Computed values

At the DFT-PBEsol level, Nb$_2$Mg$_3$O$_8$ [C2/m, No. 12] shows a formation energy of -2.8 eV/atom.

According to DFT-HSE06, CdCa$_2$Sb$_2$ [Cmc2$_1$, No. 36] has a computed band-gap energy of 0.9 eV.

At the DFT-HSE06 level, Ag$_5$Se$_2$Cl [C2/m, No. 12] shows a formation energy of -0.3 eV/atom.

According to MACE-MPA-0 (machine-learned potential), Pt3CuNi4 [Pmm2] (remark: without LO-TO splitting) has a maximum zone-center phonon frequency (no LO-TO splitting) of 231 1/cm.

At the MACE-MPA-0 (machine-learned potential) level, CuKRb$_2$Cs$_2$P$_2$ [R$\bar{3}$m, No. 166] shows a bulk modulus of 15 GPa.

At the r2SCAN-L level, V$_2$Mg$_2$SrO$_8$ [R3m, No. 160] shows a computed lowest direct bandgap of 2.959 eV.

According to DFT (LDA), BaCaO2 [P4/mmm] has a G$_{VRH}$ of 51.26 GPa, an E$_{Hill}$ of 131.2 GPa, a c$_{11}$ of 163.2 GPa, a c$_{12}$ of 75.26 GPa and a c$_{13}$ of 56.62 GPa.

At the DFT-HSE06 level, Tl$_4$Ag$_4$S$_6$TeSe [P1, No. 1] shows a computed band-gap energy of 0.3 eV.

At the DFT-HSE06 level, Sr$_2$ZnPBi [Cmc2$_1$, No. 36] (at 4 GPa) shows a computed band-gap energy of 0.4 eV.

At the PET-OMat-S (machine-learned potential) level, ZrCuLa$_3$S$_7$ [P6$_3$, No. 173] shows a cell volume per atom of 24 Å³/atom.

At the DFT-HSE06 level, ScAgSe$_2$ [P4$_2$/m, No. 84] shows a cell volume per atom of 34 Å³/atom.

At the DFT-r2SCAN level, orthorhombic cesium lead tribromide shows a formation energy of -1.6 eV/atom.

At the DD-r2SCANH level, Na2TaNbO6 [Imm2] shows a computed band-gap energy of 4.2 eV.

At the DFT-r2SCAN level, LiNa$_2$SbSe$_4$ [I$\bar{4}$, No. 82] (on the lattice of Na2LiPSe4) shows an energy at which optical absorption first reaches 10 per micrometre of 2.383 eV, a reflectance at 589 nm of 24.80 %, an index of refraction at 589 nm of 2.982, an extinction coefficient k at 589 nm of 0.069, an index of refraction at 193 nm of 1.887 and an extinction coefficient k at 193 nm of 1.400.

At the rVV10 level, CSe2 [P42/mnm] (at 4 GPa) shows a cell volume per atom of 23 Å³/atom.

At the rev-vdW-DF2 level, Nb$_2$P [Pnma, No. 62] (remark: doubtful: it includes the strain energy of another functional's geometry) shows a formation energy of -0.8 eV/atom.

At the DFT-PBEsol level, Ag5Li3 [P4/mmm] (-0.5% biaxial strain in the (110) plane) shows a DOS near E$_F$ (about ±0.2 eV) of 0.337 states/eV per atom, a strain energy of 0.238 meV atom⁻¹ and a direction-averaged in-plane stress σ$_{ip}$ (positive for tension) of -0.298 GPa.

At the DFT-PBEsol level, Mn$_3$V$_3$Ge$_2$ [Pmm2, No. 25] shows a DOS near E$_F$ (about ±0.2 eV) of 0.778 states/eV per atom.

At the r2SCAN+D3(BJ) level, PtSnVSe$_6$ [Cm, No. 8] (spins alternating (001) planes) shows a magnetization M of 0.0 μB/atom.

According to DFT-HSE06, fergusonite lutetium tantalate [C2/c, No. 15] has a smallest first-neighbour distance of tantalum of 1.861 angstrom and a longest Ta–neighbour distance in the first coordination sphere of 1.944 angstrom.

According to DFT-HSE06, TiW2Al2 [P4/mbm] has a minimum optical phonon frequency ω$_{min}$ at the Γ point (imaginary modes negative) of 76.59 1/cm.

At the rVV10 level, C$_8$H$_2$I$_4$O$_4$ [C2/m, No. 12] shows a mass density of 3.097 g/cm3, an average nearest-neighbour interatomic distance of 1.442 angstrom, a lattice parameter a of 8.967 angstrom, a lattice constant b of 10.84 angstrom, a c-axis length of 7.934 angstrom and an angle β between the conventional lattice vectors a and c of 111.4 degrees.

According to DFT-HSE06, TlSbF$_6$ (thallium hexafluoroantimonate) [R$\bar{3}$m, No. 166] (started as C2/m) has a computed lowest direct bandgap of 6.152 eV, a G$_{VRH}$ of 5.41 GPa, an E$_{Hill}$ of 14.49 GPa, a c$_{11}$ of 26.73 GPa, a c$_{12}$ of 15.04 GPa and a c$_{13}$ of 8.75 GPa.

At the WC level, K$_2$TeF$_2$Cl$_4$ [I4/mmm, No. 139] shows a computed band-gap energy of 2.7 eV.